1. cubic SrCl₂, -1.6% [110] uniaxial strain: r2SCAN+D3(BJ) energy relative to the unstrained cell 0.754 meV/atom, uniaxial stress, positive in tension -0.535 GPa
2. monoclinic Mg₂OsRuO₈ [P2, No. 3]: r2SCAN+SOC (remark: doubtful) net magnetic moment 0.17 μB per atom
3. monoclinic LiHgBr₃ [C2/m, No. 12], +0.5% isotropic strain within the (001) plane: r2SCAN+D3(BJ) energy relative to the unstrained cell 0.114 meV/atom, mean in-plane stress, positive in tension 0.132 GPa
4. trigonal Hf₃Zr₂S₆Se₄ [P3m1, No. 156], 0.5 GPa: PET-OMat-S+D3(BJ) (machine-learned potential) volume 22.4 Å³ per atom